Mo(C$_6$H$_6$)* decomposition to Mo* + C$_6$H$_6$* on Mo(110) in the presence of 10.7 preadsorbed O per nm², surface cell area 1.12 nm² by RPBE//rev-vdW-DF2 (remark: the layer has a lower arrangement that the search missed; only an estimate, as no saddle converged) → transition-state energy relative to the adsorbed reactant 2.08 eV
the reaction Al(hfac)I* → Al(hfac)* + I* on Al-terminated θ-CuAl2(001), hfac: hexafluoroacetylacetonate by RPBE//rev-vdW-DF2 (remark: the top lies below the separated reactants or products) → transition-state energy relative to the adsorbed reactant 0.62 eV
*NCCN → *CCN + *N over Ru(0001) by r²SCAN+rVV10//rev-vdW-DF2 (remark: the same calculation in rev-vdW-DF2 missed its lab check) → transition-state energy relative to the adsorbed reactant 0.52 eV
the reaction AlH* → Al* + H* on W(110) by RPBE//rev-vdW-DF2 → transition-state energy relative to the adsorbed reactant 0.04 eV
the reaction CH3OH* → CH2OH* + H* on Ir(111) precovered with 13.6 F per nm², 1.03 nm² cell by rev-vdW-DF2 (remark: this method missed its lab check on clean surfaces' barriers) → transition-state energy relative to the adsorbed reactant 0.66 eV, activation barrier for the back reaction starting from separately adsorbed products 0.66 eV, E$_{TS}$(covered) − E$_{TS}$(clean), both relative to the gas phase -1.33 eV
the reaction HCl* → Cl* + H* on Si-terminated C49-TiSi2(021) (axes a < c < b) by optB88-vdW//rev-vdW-DF2 (remark: the same calculation in rev-vdW-DF2 missed its lab check) → transition-state energy relative to the adsorbed reactant 0.07 eV, TS energy vs. gas-phase reactant -0.21 eV
CCHCO* dissociation into CHC* and CO* on Rh(211) by RPBE//rev-vdW-DF2 → transition-state energy relative to the adsorbed reactant 0.37 eV
conversion of Sc(cyclo[C(CH$_2$)CHCHCHCH])* to Sc* and cyclo[C(CH$_2$)CHCHCHCH]* on Al$_3$Sc(111) with both Al and Sc in the terminating layer by r²SCAN+rVV10//rev-vdW-DF2 (remark: the same calculation in rev-vdW-DF2 missed its lab check; a much lower path may exist; DFT didn't follow the whole path) → transition-state energy relative to the adsorbed reactant 2.31 eV